First-principles data

Within r2SCAN+rVV10, PdGeS in P2$_1$3 is found to have a formation energy from the elements of -0.49 eV atom⁻¹. SrHg$_2$IF in P4/nmm was studied in r2SCAN+rVV10, where its formation energy from the elements equals -1.86 eV atom⁻¹.